DFT results

r²SCAN predicts that ThCr2Si2-type BaPd2As2 (at 4.5 GPa) (remark: without LO-TO splitting) has a highest optical phonon frequency at Γ of 187 cm^-1.
GGA-PBEsol gives Sr2CoAl (space group R3m) (remark: without LO-TO splitting) a highest optical phonon frequency at Γ of 315 cm^-1.